First-principles data

- HfO₂(-111) (monoclinic, hydroxylated, 2.3 terminal OH nm⁻² + 2.3 bridging OH nm⁻²), surface Hf atom (bonded to 6 O, and to F of the adsorbate; 1.9 Å below the adsorbate-free surface's top heavy atom) beside intact adsorbed hexafluorobutadiene, coverage 0.76 × 10¹⁴ cm⁻²: r²SCAN on r²SCAN+rVV10 geometries (remark: a bond of the surface opens) Bader charge of Hf (ground state) 2.65 e, Bader charge of Hf (with the core hole, counting its charge) 2.79 e
- HZO in Pc, hydrogen interstitial neighboring an oxygen monovacancy (Hᵢ–V_O), polar o-phase, (001) planes stacked Hf/Zr/Hf/Zr, q = +1, O site with 2 × d(Hf–O) of 2.04–2.14 Å and 1 × d(Zr–O) of 2.17 Å: r²SCAN (remark: the H fills the vacancy) Bader charge of Hf (one atom 2.1 Å from the defect's centre) 2.61 e, Bader charge of Hf (one atom 2.2 Å from the defect's centre) 2.61 e, Bader charge of Zr (one atom 2.3 Å from the defect's centre) 2.63 e, Bader charge of O (one atom 2.4 Å from the defect's centre) -1.35 e, Bader charge of O (one atom 2.6 Å from the defect's centre) -1.32 e, Bader charge of O (mean over 3 atoms 2.7 Å from the defect's centre) -1.33 e
- (101) surface of α-cristobalite SiO₂ with a single-silanol density of 4.9 nm⁻², Hf atom (in C3H9HfO3; bonded to 3 O, and to 2 O of the surface) of the adsorbed product of the step O-H* + Hf(OMe)4 → O-Hf(OMe)3* + MeOH, coverage 0.61 × 10¹⁴ cm⁻²: r²SCAN on r²SCAN+rVV10 geometries (remark: the product may have lower forms) Bader charge of Hf (ground state) 2.60 e, Bader charge of Hf (with the core hole, counting its charge) 2.74 e, adsorbate's gain of Bader electrons with the core hole (which overstates the charge transfer) 0.28
- monoclinic HfO₂(010) slab contacted on both sides by TiN(001), with a surplus of 7.5 O atoms nm⁻², Hf atom (bonded to 7 O at 2.04 to 2.38 Å; 2.1 Å from the defect's centre; 3.2 Å into the monoclinic HfO2(010) from the electrode's outer plane) at an O vacancy (2.1 Å into the monoclinic HfO2(010) from the electrode's outer plane) in a stack: r²SCAN (remark: one small model of the interface; includes a wider rearrangement of the stack) Bader charge of Hf (ground state) 2.73 e, gain of electrons on the atom with a core hole (in the bands within about 1 eV of the Fermi level) 0.31
- an extra Hf atom in amorphous Ta2N, relaxed from the largest voids, mean over sites: r²SCAN (remark: a learned potential made the glass) Bader charge of Hf (at rest) 1.43 e, Bader volume of Hf (at rest) 13.5 Å³, magnetic moment of Hf (at rest) 0.0 μB, distance from Hf to its nearest atom (at rest) 2.18 Å
- silicon in Fd-3m, Hf_Si at the (111) intrinsic stacking fault, charge state 0: r²SCAN (VASP) Bader charge of Hf (on the site nearest the fault plane) 1.4 e, shortest Hf-Si distance (on the site nearest the fault plane) 2.540 Å, displacement of Hf off its site (on the site nearest the fault plane) 1.03 Å, Bader charge of Hf (far from the fault) 1.5 e, shortest Hf-Si distance (far from the fault) 2.583 Å, displacement of Hf off its site (far from the fault) 0.01 Å